Computed values

* PbBrCl (space group Pnma): r2SCAN r2SCAN gap without the coupling 3.91 eV
* Ag(PF6)2 (space group P-1): r2SCAN+rVV10 calculated band gap 1.14 eV